Simulation summary

Crystal; Space group; Functional; Shear modulus (Hill average) [GPa]; Young's modulus (Hill average) [GPa]; Elastic constant C11 [GPa]; Elastic constant C12 [GPa]; Elastic constant C13 [GPa]; Elastic constant C33 [GPa]
Sr4ZnO5; I4/mmm; rigid-ion Morse (force field); 43.70; 110.8; 127.9; 67.02; 35.48; 183.5
Ti₅Cu₃; P4/mmm, No. 123; MACE-MPA-0 (machine-learned potential); 45.71; 123.1; 176.6; 93.64; 125.9; 169.8